crystal & space group & functional & remark & mixing energy relative to CuGaSn$_2$O$_6$ and CuGaSi$_2$O$_6$ in the R3 structure [meV atom⁻¹] \\
\hline
CuGaSnSiO6 & R3 & AM05 & doubtful: it includes the strain energy of another functional's geometry & -3.133 \\